DFT results

surface reaction CH2NH2_ads → CH2_ads + NH2_ads on CoSi2(111), Si termination by harmonic transition-state theory on RPBE//rev-vdW-DF2 => log10 of the forward rate constant in s⁻¹ at 200 °C 7.7, log10 of the forward rate constant in s⁻¹ at 300 °C 8.8, log10 of the forward rate constant in s⁻¹ at 400 °C 9.5, log10 of the reverse rate constant in s⁻¹ at 300 °C, per site at unit coverages 0.7
BHN(CH3)2* → N(CH3)2* + BH* on Mo(111) by harmonic transition-state theory on optB88-vdW//rev-vdW-DF2 (remark: the same calculation in rev-vdW-DF2 missed its lab check on barriers) => log10 of the forward rate constant in s⁻¹ at 200 °C 6.2, log10 of the forward rate constant in s⁻¹ at 300 °C 7.4, log10 of the forward rate constant in s⁻¹ at 400 °C 8.3, log10 of the reverse rate constant in s⁻¹ at 300 °C, per site at unit coverages 5.9
the reaction SiClN(CH3)2* → N(CH3)2* + SiCl* on Co/Si-terminated CoSi(100) by harmonic transition-state theory on rev-vdW-DF2 (remark: this method missed its lab check on barriers) => log10 of the forward rate constant in s⁻¹ at 200 °C 3.9, log10 of the forward rate constant in s⁻¹ at 300 °C 5.5, log10 of the forward rate constant in s⁻¹ at 400 °C 6.7, log10 of the reverse rate constant in s⁻¹ at 300 °C, per site at unit coverages 6.3
reaction between adsorbed Al(CH3CH(CH2)CH3)2 and adsorbed RuCl2(CO)3 yielding Al(CH3CH(CH2)CH3)2Cl and RuCl(CO)3 adsorbates on aluminum-terminated RuAl(100) by harmonic transition-state theory on RPBE//rev-vdW-DF2 => lg(kf/s⁻¹) at 200 °C, site-normalised, unit coverages 4.8, lg(kf/s⁻¹) at 300 °C, site-normalised, unit coverages 6.2, lg(kf/s⁻¹) at 400 °C, site-normalised, unit coverages 7.2, log10 of the reverse rate constant in s⁻¹ at 300 °C, per site at unit coverages 0.3
dissociation of adsorbed Al(N(CH3)2)2Cl into adsorbed Al(N(CH3)2)Cl and N(CH3)2 on Al/Ir-terminated IrAl(110) by harmonic transition-state theory on optB88-vdW//rev-vdW-DF2 (remark: the same calculation in rev-vdW-DF2 missed its lab check on barriers) => log10 of the forward rate constant in s⁻¹ at 200 °C 4.6, log10 of the forward rate constant in s⁻¹ at 300 °C 6.1, log10 of the forward rate constant in s⁻¹ at 400 °C 7.3, log10 of the reverse rate constant in s⁻¹ at 300 °C, per site at unit coverages 7.4, log10 of the reaction probability per gas-surface collision at 300 °C 0.0
reaction Ru(cyclo[CCHCHCHCH])(Cp)* → Ru(Cp)* + cyclo[CCHCHCHCH]* on Ru(10-11) by harmonic transition-state theory on r²SCAN+rVV10//rev-vdW-DF2 (remark: the same calculation in rev-vdW-DF2 missed its lab check on barriers) => log10 of the forward rate constant in s⁻¹ at 200 °C 6.6, log10 of the forward rate constant in s⁻¹ at 300 °C 7.7, log10 of the forward rate constant in s⁻¹ at 400 °C 8.4, log10 of the reverse rate constant in s⁻¹ at 300 °C, per site at unit coverages 6.5
elementary step AlH2F* + * → AlHF* + H* on W(110) by harmonic transition-state theory on RPBE//rev-vdW-DF2 (remark: no saddle, as the path falls straight to the products) => log10 of the forward rate constant in s⁻¹ at 200 °C 13.0, log10 of the forward rate constant in s⁻¹ at 300 °C 13.0, log10 of the forward rate constant in s⁻¹ at 400 °C 13.0, log10 of the reverse rate constant in s⁻¹ at 300 °C, per site at unit coverages 11.5, log10 of the reaction probability per gas-surface collision at 300 °C 0.0
the reaction CHCHCHCHCH* → CHCHCCHCH* + H* on Si-terminated C49-TiSi2(021) (axes a < c < b) by harmonic transition-state theory on optB88-vdW//rev-vdW-DF2 (remark: the same calculation in rev-vdW-DF2 missed its lab check on barriers; the barrier may be too low, as DFT didn't follow the whole path) => log10 of the forward rate constant in s⁻¹ at 200 °C 11.2, log10 of the forward rate constant in s⁻¹ at 300 °C 11.5, log10 of the forward rate constant in s⁻¹ at 400 °C 11.8, log10 of the reverse rate constant in s⁻¹ at 300 °C, per site at unit coverages 2.5
Ta(NH)Br4* → TaNBr4* + H* on the N-terminated ε-TaN(10-11) surface by harmonic transition-state theory on rev-vdW-DF2 (remark: this method missed its lab check on barriers) => log10 of the forward rate constant in s⁻¹ at 200 °C 4.2, log10 of the forward rate constant in s⁻¹ at 300 °C 5.8, log10 of the forward rate constant in s⁻¹ at 400 °C 6.9, log10 of the reverse rate constant in s⁻¹ at 300 °C, per site at unit coverages -2.8
elementary step CH3CH(CH)NC(CH3)NCH(CH3)CH3* + * → CH3CH(CH)NC(CH3)NCH(CH2)CH3* + H* on Co(0001) by harmonic transition-state theory on optB88-vdW//rev-vdW-DF2 (remark: the same calculation in rev-vdW-DF2 missed its lab check on barriers) => log10 of the forward rate constant in s⁻¹ at 200 °C 5.6, log10 of the forward rate constant in s⁻¹ at 300 °C 6.9, log10 of the forward rate constant in s⁻¹ at 400 °C 7.8, log10 of the reverse rate constant in s⁻¹ at 300 °C, per site at unit coverages 7.4
cleavage of CHCHCH* into C2H2* and CH* on IrSi(011) terminated by Si (axis convention b < a < c) by harmonic transition-state theory on rev-vdW-DF2 (remark: this method missed its lab check on barriers) => log10 of the forward rate constant in s⁻¹ at 200 °C -5.7, log10 of the forward rate constant in s⁻¹ at 300 °C -2.5, log10 of the forward rate constant in s⁻¹ at 400 °C -0.2, log10 of the reverse rate constant in s⁻¹ at 300 °C, per site at unit coverages 7.7
Mo(CO)5(a) → Mo(CO)4(a) + CO(a) at the Si-terminated Mo3Si(110) surface by harmonic transition-state theory on RPBE//rev-vdW-DF2 (remark: a bond is so stretched that an adsorbate may be little more than its pieces; the saddle is mainly another motion than the bond's breaking) => log10 of the forward rate constant in s⁻¹ at 200 °C 12.2, log10 of the forward rate constant in s⁻¹ at 300 °C 12.3, log10 of the forward rate constant in s⁻¹ at 400 °C 12.4
elementary step CH2F2* + * → CHF2* + H* on Rh(111) by harmonic transition-state theory on RPBE//rev-vdW-DF2 (remark: the reactant is unbound in this method, so this means little) => log10 of the forward rate constant in s⁻¹ at 200 °C 3.8, log10 of the forward rate constant in s⁻¹ at 300 °C 5.2, log10 of the forward rate constant in s⁻¹ at 400 °C 6.2
surface dissociation step H2(ad) → 2 H(ad) on copper(111) by harmonic transition-state theory on rev-vdW-DF2 (remark: this method missed its lab check on barriers) => log10 of the forward rate constant in s⁻¹ at 200 °C 4.8, log10 of the forward rate constant in s⁻¹ at 300 °C 5.6, log10 of the forward rate constant in s⁻¹ at 400 °C 6.2, log10 of the reverse rate constant in s⁻¹ at 300 °C, per site at unit coverages 6.2, log10 of the reaction probability per gas-surface collision at 300 °C -5.5
reaction Sc(Me-amd)(Cp)* → Sc(Me-amd)* + (Cp)* on Al/Sc-terminated Al3Sc(111), Me-amd: N,N'-dimethylacetamidinate by harmonic transition-state theory on rev-vdW-DF2 (remark: this method missed its lab check on barriers; DFT didn't follow the whole path) => log10 of the forward rate constant in s⁻¹ at 200 °C -1.8, log10 of the forward rate constant in s⁻¹ at 300 °C 0.8, log10 of the forward rate constant in s⁻¹ at 400 °C 2.7, log10 of the reverse rate constant in s⁻¹ at 300 °C, per site at unit coverages 6.9
decomposition of adsorbed Ti(CH3)(NH)Cl3 to adsorbed Ti(NH)Cl3 and adsorbed CH3 on N/Ti-terminated TiN(100) by harmonic transition-state theory on rev-vdW-DF2 (remark: this method missed its lab check on barriers) => log10 of the forward rate constant in s⁻¹ at 200 °C 2.1, log10 of the forward rate constant in s⁻¹ at 300 °C 3.9, log10 of the forward rate constant in s⁻¹ at 400 °C 5.1, log10 of the reverse rate constant in s⁻¹ at 300 °C, per site at unit coverages -0.6
Ni(C2H5)Cl* → NiCl* + C2H5* on Ni(111) by harmonic transition-state theory on r²SCAN+rVV10//rev-vdW-DF2 (remark: the same calculation in rev-vdW-DF2 missed its lab check on barriers) => log10 of the forward rate constant in s⁻¹ at 200 °C 6.1, log10 of the forward rate constant in s⁻¹ at 300 °C 7.2, log10 of the forward rate constant in s⁻¹ at 400 °C 8.0, log10 of the reverse rate constant in s⁻¹ at 300 °C, per site at unit coverages 9.7
decomposition of adsorbed Co(CO)2 to adsorbed Co(CO) and adsorbed CO on Al/Co-terminated CoAl(110) by harmonic transition-state theory on RPBE//rev-vdW-DF2 (remark: may include the slab's own magnetism) => log10 of the forward rate constant in s⁻¹ at 200 °C 7.0, log10 of the forward rate constant in s⁻¹ at 300 °C 8.1, log10 of the forward rate constant in s⁻¹ at 400 °C 8.8, log10 of the reverse rate constant in s⁻¹ at 300 °C, per site at unit coverages 6.3
*SiIOCH3 → *SiOCH3 + *I on NbSi2(10-12) (Si-terminated) by harmonic transition-state theory on RPBE//rev-vdW-DF2 (remark: the surface itself rearranges) => log10 of the forward rate constant in s⁻¹ at 200 °C 13.0, log10 of the forward rate constant in s⁻¹ at 300 °C 13.1, log10 of the forward rate constant in s⁻¹ at 400 °C 13.1
*TiF4 → *TiF3 + *F on Al3Ti(110) (Al-terminated) by harmonic transition-state theory on optB88-vdW//rev-vdW-DF2 (remark: the same calculation in rev-vdW-DF2 missed its lab check on barriers) => log10 of the forward rate constant in s⁻¹ at 200 °C 2.6, log10 of the forward rate constant in s⁻¹ at 300 °C 4.5, log10 of the forward rate constant in s⁻¹ at 400 °C 5.9, log10 of the reverse rate constant in s⁻¹ at 300 °C, per site at unit coverages 11.2, log10 of the reaction probability per gas-surface collision at 300 °C 0.0
the reaction Al(CH3)3F* → Al(CH3)3* + F* on Al-terminated Al3Ta(110) by harmonic transition-state theory on RPBE//rev-vdW-DF2 (remark: only an estimate, as no saddle converged) => log10 of the forward rate constant in s⁻¹ at 200 °C 6.1, log10 of the forward rate constant in s⁻¹ at 300 °C 7.3, log10 of the forward rate constant in s⁻¹ at 400 °C 8.1, log10 of the reverse rate constant in s⁻¹ at 300 °C, per site at unit coverages 10.6
SiH4* + F* → SiH3* + HF* on Si-terminated RhSi(011) (MnP-type, b < a < c) by harmonic transition-state theory on RPBE//rev-vdW-DF2 (remark: only an estimate, as no saddle converged) => lg(kf/s⁻¹) at 200 °C, site-normalised, unit coverages 1.4, lg(kf/s⁻¹) at 300 °C, site-normalised, unit coverages 3.3, lg(kf/s⁻¹) at 400 °C, site-normalised, unit coverages 4.6, log10 of the reverse rate constant in s⁻¹ at 300 °C, per site at unit coverages 7.7
the reaction W(CO)2* → W(CO)* + CO* on Si-terminated tetragonal WSi2(112) by harmonic transition-state theory on r²SCAN+rVV10//rev-vdW-DF2 (remark: the same calculation in rev-vdW-DF2 missed its lab check on barriers) => log10 of the forward rate constant in s⁻¹ at 200 °C -3.2, log10 of the forward rate constant in s⁻¹ at 300 °C -0.5, log10 of the forward rate constant in s⁻¹ at 400 °C 1.4, log10 of the reverse rate constant in s⁻¹ at 300 °C, per site at unit coverages 12.6
decomposition of chemisorbed or physisorbed CH3NH2 to surface-bound CH2NH2 and H on Hf/N-terminated HfN(100) by harmonic transition-state theory on rev-vdW-DF2 (remark: this method missed its lab check on barriers; the program warned about an electronic state) => log10 of the forward rate constant in s⁻¹ at 200 °C -1.4, log10 of the forward rate constant in s⁻¹ at 300 °C 0.9, log10 of the forward rate constant in s⁻¹ at 400 °C 2.5, log10 of the reverse rate constant in s⁻¹ at 300 °C, per site at unit coverages -0.4, log10 of the reaction probability per gas-surface collision at 300 °C -5.5
the reaction SiHI3* → SiHI2* + I* on Si-terminated hexagonal MoSi2(10-11) by harmonic transition-state theory on optB88-vdW//rev-vdW-DF2 (remark: the same calculation in rev-vdW-DF2 missed its lab check on barriers; the saddle is mainly another motion than the bond's breaking; further bonds break past the saddle) => log10 of the forward rate constant in s⁻¹ at 200 °C 11.4, log10 of the forward rate constant in s⁻¹ at 300 °C 11.7, log10 of the forward rate constant in s⁻¹ at 400 °C 11.9, log10 of the reaction probability per gas-surface collision at 300 °C 0.0
MoNF4* + H* → MoNF3* + HF* on the Mo/N-terminated β-Mo2N(001) surface by harmonic transition-state theory on RPBE//rev-vdW-DF2 => lg(kf/s⁻¹) at 200 °C, site-normalised, unit coverages -1.7, lg(kf/s⁻¹) at 300 °C, site-normalised, unit coverages 1.0, lg(kf/s⁻¹) at 400 °C, site-normalised, unit coverages 2.9, log10 of the reverse rate constant in s⁻¹ at 300 °C, per site at unit coverages 8.8
BC(a) → B(a) + C(a) bond-breaking step on the Ir(211) slab by harmonic transition-state theory on RPBE//rev-vdW-DF2 => log10 of the forward rate constant in s⁻¹ at 200 °C 5.5, log10 of the forward rate constant in s⁻¹ at 300 °C 6.8, log10 of the forward rate constant in s⁻¹ at 400 °C 7.7, log10 of the reverse rate constant in s⁻¹ at 300 °C, per site at unit coverages 4.0
transfer of one hydrogen atom from SiH2Cl2* to the surface, leaving SiHCl2*, on Ni/Si-terminated NiSi(111) with Si preadsorbed at an areal density of 2.6 nm⁻², cell cross-section 1.16 nm^2 by harmonic transition-state theory on optB88-vdW//rev-vdW-DF2 (remark: the same calculation in rev-vdW-DF2 missed its lab check on clean surfaces' barriers) => log10 of the forward rate constant in s⁻¹ at 200 °C 7.6, log10 of the forward rate constant in s⁻¹ at 300 °C 8.3, log10 of the forward rate constant in s⁻¹ at 400 °C 8.8, log10 of the reverse rate constant in s⁻¹ at 300 °C, per site at unit coverages 3.2, log10 of the reaction probability per gas-surface collision at 300 °C -3.4
the reaction Ti(N(CH3)2)2* → Ti(CH3NCH2)(N(CH3)2)* + H* on Si-terminated TiSi(210) (axes b < c < a) by harmonic transition-state theory on RPBE//rev-vdW-DF2 (remark: the barrier may be too low, as DFT didn't follow the whole path) => log10 of the forward rate constant in s⁻¹ at 200 °C 6.0, log10 of the forward rate constant in s⁻¹ at 300 °C 7.2, log10 of the forward rate constant in s⁻¹ at 400 °C 8.0, log10 of the reverse rate constant in s⁻¹ at 300 °C, per site at unit coverages 8.0
the reaction SiH3Cl* → SiH2Cl* + H* on Ru/Si-terminated CsCl-type RuSi(110) by harmonic transition-state theory on optB88-vdW//rev-vdW-DF2 (remark: the same calculation in rev-vdW-DF2 missed its lab check on barriers; it probably has a faster way to split) => log10 of the forward rate constant in s⁻¹ at 200 °C 10.4, log10 of the forward rate constant in s⁻¹ at 300 °C 10.9, log10 of the forward rate constant in s⁻¹ at 400 °C 11.3, log10 of the reverse rate constant in s⁻¹ at 300 °C, per site at unit coverages 10.0, log10 of the reaction probability per gas-surface collision at 300 °C 0.0
Al(CH3)I dissociation into AlI and CH3 on the Al-terminated (110) surface of γ-TiAl by harmonic transition-state theory on r²SCAN+rVV10//rev-vdW-DF2 (remark: the same calculation in rev-vdW-DF2 missed its lab check on barriers; the slab's lower magnetic state isn't used) => log10 of the forward rate constant in s⁻¹ at 200 °C 7.9, log10 of the forward rate constant in s⁻¹ at 300 °C 8.7, log10 of the forward rate constant in s⁻¹ at 400 °C 9.2, log10 of the reverse rate constant in s⁻¹ at 300 °C, per site at unit coverages 11.6
the reaction Al(CH3)2Cl* → Al(CH3)2* + Cl* on Al-terminated θ-CuAl2(001) precovered with 10.9 N per nm², 1.46 nm² cell by harmonic transition-state theory on r²SCAN+rVV10//rev-vdW-DF2 (remark: the same calculation in rev-vdW-DF2 missed its lab check on clean surfaces' barriers; the surface itself rearranges; may include a further rebuilding of the surface) => log10 of the forward rate constant in s⁻¹ at 200 °C 3.0, log10 of the forward rate constant in s⁻¹ at 300 °C 4.8, log10 of the forward rate constant in s⁻¹ at 400 °C 6.1, log10 of the reverse rate constant in s⁻¹ at 300 °C, per site at unit coverages 12.3